Computed values

polar orthorhombic (Pca21) ZrO2 with Y on 3.12% of the cation sites and V on 3.12% of the cation sites, stress-free, one quasi-random Zr30YVO64 cell, uniform polarization reversal with oxygen crossing the cation planes, through Pbcm / DFT (PBEsol) (remark: not checked against measurements) / polarisation switching barrier 127.7 meV per formula unit / energy difference between the reversed and initial states at fixed dopant positions -0.9 meV per formula unit / P_s along c (ΔP/2) 70.6 μC/cm2